## SrCaCu4O6 (space group Pmm2)
LDA results
remark: doubtful: it includes the strain energy of another functional's geometry
E_mix (ref. SrCu2O3 and CaCu2O3, both Pmmn): 2.282 meV atom⁻¹